First-principles data

compound & symmetry & case & theory & calculated E$_{gap}$ [eV] \\
\hline
W$_7$Co$_6$(10$\bar{1}$1) surface & R$\bar{3}$m & 4.1 Å thick & DFT-HSE06 & 0.00 \\